First-principles data

crystal  symmetry  theory  compression modulus [GPa]
tetragonal CsKI2  P4/mmm, #123  r2SCAN  11